First-principles data

When half-Heusler HfCoBi(331) surface (spin polarization neglected) is calculated with r2SCAN (remark: may be polar), the E_surf is 1.77 J/m^2. We ran r2SCAN on Ta5Ru(310) surface (space group C2/m) and found that its E_surf is 2.77 J/m^2. When HfZr2N4 (space group Pnma) is calculated with r2SCAN, the computed E_gap is 0.65 eV. We ran r2SCAN on TmZr3 (space group P63/mmc) (remark: 4f moments left out) and found that its magnetization M is 0.00 Bohr magnetons per atom.